- indium phosphide, complex of a Be dopant on an In site and a N dopant on a P site, charge +2, Cs symmetry, local vibrational mode: the 5th highest of 9 found about its light atoms: r2SCAN meta-GGA share of the mode's kinetic energy (on a P 2.16 Å from the defect's Be, the higher in share of 2 such) 0.24, share of the mode's kinetic energy (on a P 2.16 Å from the defect's Be, the lower in share of 2 such) 0.23, share of the mode's kinetic energy (on the defect's N) 0.16, share of the mode's kinetic energy (on a P 1.62 Å from the defect's N) 0.15, share of the mode's kinetic energy (on a nearby P) 0.04, share of the mode's kinetic energy (on the defect's Be) 0.04